## intermetallic CaScPt2Al(100) surface (No. 119), 6.2 Å slab
r2SCAN results
DOS within ~0.2 eV of E_F: 0.507 states/eV per atom

## barium tin telluride Ba2SnTe3 (No. 164), (11-20) facet, 4.8 Å slab
LDA results
ionisation energy: 4.2 eV